- the reaction MoO2(C2H4)F* → MoO2F* + C2H4* on Mo(110): harmonic transition-state theory on RPBE//rev-vdW-DF2 lg(k_fwd/s⁻¹) at 200 °C 8.9, lg(k_fwd/s⁻¹) at 300 °C 9.7, lg(k_fwd/s⁻¹) at 400 °C 10.3, log10 of the reverse reaction rate per site in s⁻¹ at unit coverages and 300 °C 5.9
- the reaction CH3N* → CH2N* + H* on Mo/Si-terminated tetragonal MoSi2(110): harmonic transition-state theory on optB88-vdW//rev-vdW-DF2 (remark: the same calculation in rev-vdW-DF2 missed its lab check on barriers) lg(k_fwd/s⁻¹) at 200 °C 4.6, lg(k_fwd/s⁻¹) at 300 °C 6.0, lg(k_fwd/s⁻¹) at 400 °C 6.9, log10 of the reverse reaction rate per site in s⁻¹ at unit coverages and 300 °C 8.5
- elementary step CH3O* + * → CH3* + O* on Al3Ti(110) with Al termination: harmonic transition-state theory on optB88-vdW//rev-vdW-DF2 (remark: the same calculation in rev-vdW-DF2 missed its lab check on barriers) lg(k_fwd/s⁻¹) at 200 °C 5.0, lg(k_fwd/s⁻¹) at 300 °C 6.5, lg(k_fwd/s⁻¹) at 400 °C 7.6, log10 of the reverse reaction rate per site in s⁻¹ at unit coverages and 300 °C -5.1
- the reaction Al(iPr-amd)(C2H5)* → Al(iPr-amd)* + C2H5* on Al/Ni-terminated NiAl(110), iPr-amd: N,N'-diisopropylacetamidinate: harmonic transition-state theory on RPBE//rev-vdW-DF2 lg(k_fwd/s⁻¹) at 200 °C 9.4, lg(k_fwd/s⁻¹) at 300 °C 10.2, lg(k_fwd/s⁻¹) at 400 °C 10.7, log10 of the reverse reaction rate per site in s⁻¹ at unit coverages and 300 °C 6.7